Computed values

crystal & space group & system & functional & remark & electron affinity [eV] \\
\hline
Sr$_{2}$ZnO$_{3}$(001) surface & Pnma, no. 62 & Zn-terminated, with O beneath, from the bulk band edges & r2SCAN & - & 1.8 \\
Ba$_{2}$TmNbO$_{6}$(110) surface & Fm$\bar{3}$m, no. 225 & terminated by 2 O, with Ba$_{2}$TmNbO$_{2}$ beneath, from the bulk band edges & HSE06 & 4f levels left out & 2.2 \\
Ba$_{3}$ZrS$_{5}$(110) surface & I4/mcm, no. 140 & Ba$_{2}$S$_{2}$-terminated, with BaS$_{2}$ beneath, from the bulk band edges & r2SCAN+rVV10 & - & 2.8 \\
MnGe$_{2}$F$_{6}$(001) surface & C2/c, no. 15 & F-terminated, with GeF$_{2}$ beneath, from the bulk band edges & HSE06 & - & 2.1 \\
MoSb2O6 & P-1 & (100) surface, ending in Sb over O and O, from the bulk band edges & r2SCAN & - & 4.1 \\
lanthanum tantalate(110) surface & C2/c, no. 15 & LaO-terminated, with O beneath, from the bulk band edges & r2SCAN & - & 0.5 \\
DyMn2O5 & Pbam & (100) surface, ending in O over O and Dy, from the bulk band edges & r2SCAN+U & 4f levels left out & 4.0 \\
Ba$_{3}$CaBi$_{2}$O$_{9}$(10$\bar{1}$0) surface & P$\bar{3}$m1, no. 164 & terminated by half a plane of O, with BaBiO, 2 O and BaCaO beneath, from the bulk band edges & HSE06 & - & 4.7 \\
V2P4S13 & P-1 & (001) surface, ending in P over S and 2 S, from the bulk band edges & HSE06 & - & 4.2 \\
Ca$_{2}$Ti$_{3}$O$_{8}$(31$\bar{1}$) surface & C2/m, no. 12 & terminated by 2 O, with Ti beneath, from the bulk band edges & HSE06 & - & 3.1 \\
BaAg$_{2}$GeSeS$_{3}$(11$\bar{1}$) surface & P1, no. 1 & Ag-terminated, with SeS beneath, from the bulk band edges & HSE06 & - & 3.5 \\
argutite (germanium dioxide) & - & (210) face, O-terminated, with Ge beneath, from the bulk band edges & r2SCAN & - & 5.7 \\
SrCa$_{3}$Sn$_{2}$(011) surface & Pmc2$_{1}$, no. 26 & CaSn-terminated, with Sr beneath, from the bulk band edges & HSE06 & - & 2.7 \\
tetragonal yttrium pyrogermanate(001) surface & - & terminated by half a plane of Y$_{2}$Ge$_{2}$O$_{2}$, with O beneath, from the bulk band edges & r2SCAN & - & 1.8 \\
Co$_{3}$Cr$_{4}$(PO$_{4}$)$_{6}$(001) surface & P$\bar{1}$, no. 2 & O-terminated, with Cr, O and P beneath, from the bulk band edges & HSE06 & - & 3.4 \\
wurtz-stannite AgCd$_{2}$GaSe$_{4}$(010) surface & - & Se-terminated, with Ag beneath, from the bulk band edges & r2SCAN+rVV10 & - & 5.0 \\
BaIn$_{2}$(P$_{2}$O$_{7}$)$_{2}$(010) surface & C2/c, no. 15 & terminated by half a plane of O, with half a plane of Ba, 2 P, half a plane of O and 2 O beneath, from the bulk band edges & r2SCAN & - & 1.9 \\
pre-perovskite lead titanate(110) surface & - & Pb-terminated, with O beneath, from the bulk band edges & r2SCAN & - & 2.5 \\
AgMg$_{2}$GaTe$_{4}$(101) surface & I$\bar{4}$2m, no. 121 & terminated by half a plane of Ag, with Te beneath, from the bulk band edges & r2SCAN+rVV10 & - & 3.8 \\
W$_{2}$SeS$_{3}$(0001) surface & P$\bar{6}$m2, no. 187 & S-terminated, with W, S and Se beneath, from the bulk band edges & HSE06 & - & 4.0 \\
CeY$_{3}$S$_{6}$(100) surface & P2$_{1}$/m, no. 11 & Ce-terminated, with S beneath, from the bulk band edges & r2SCAN & - & 3.3 \\
RbLuS$_{2}$(0001) surface & R$\bar{3}$m, no. 166 & terminated by half a plane of Rb, with S beneath, from the bulk band edges & r2SCAN+rVV10 & The ionisation energy lies outside the usual range, so it may be wrong & -1.0 \\
Er$_{3}$CuSnS$_{7}$(10$\bar{1}$0) surface & P6$_{3}$, no. 173 & terminated by half a plane of Cu, with S beneath, from the bulk band edges & HSE06 & 4f levels left out & 4.0 \\
magnesium tungstate(11$\bar{1}$) surface & P2/c, no. 13 & O-terminated, with O and MgWO$_{2}$ beneath, from the bulk band edges & HSE06 & - & 4.5 \\
LiTaF6 & R-3 & (11-26) surface, ending in half a plane of F over F, half a plane of F and LiTa, from the bulk band edges & HSE06 & - & 3.5 \\
ZnTa$_{2}$N$_{4}$(110) surface & Fd$\bar{3}$m, no. 227 & terminated by half a plane of Ta, with N beneath, from the bulk band edges & HSE06 & - & 3.3 \\
Sr3Se2S & P-3m1 & (10-12) surface, ending in Sr3Se2S over Sr3Se2S, from the bulk band edges & r2SCAN+rVV10 & - & 2.1 \\
La$_{4}$As$_{2}$O$_{3}$S$_{6}$(010) surface & Iba2, no. 45 & terminated by half a plane of O, with LaS beneath, from the bulk band edges & HSE06 & - & 3.0 \\
yttrium orthoaluminate(110) surface & Cmcm, no. 63 & AlO-terminated, with Y$_{2}$AlO$_{3}$ beneath, from the bulk band edges & HSE06 & - & 0.8 \\
CaPtF6 & P-31c & (10-12) surface, ending in 2 F over 2 F, from the bulk band edges & r2SCAN & - & 5.5 \\
MgInGaTe$_{4}$(001) surface & I$\bar{4}$, no. 82 & terminated by half a plane of In, with 2 Te beneath, from the bulk band edges & HSE06 & - & 3.3 \\
SrMnF6 & R-3 & (0001) surface, ending in half a plane of Sr over 3 F, from the bulk band edges & r2SCAN+U & - & 5.0 \\